DFT results

Q: What does HSE03 give for ScAlN2 (P4/mmm, #123) (+1.6% (110) biaxial strain)?
A: The calculated band-gap energy is 1.6 eV.